With r²SCAN+rVV10, we obtain for cryolite-type Na<sub>3</sub>NiF<sub>6</sub> a volumetric mass density of 3.40 g/cm³, a formation energy ΔE<sub>cp</sub> relative to the most competing phases of 0 meV atom⁻¹ and a cohesive energy per atom of 4.00 eV atom⁻¹.

Calculations on MgVO<sub>3</sub> (Cmcm) with DFT-r2SCAN yield a volumetric mass density of 2.96 g/cm³, a formation energy ΔE<sub>cp</sub> relative to the most competing phases of -4 meV atom⁻¹ and a cohesive energy per atom of 5.79 eV atom⁻¹.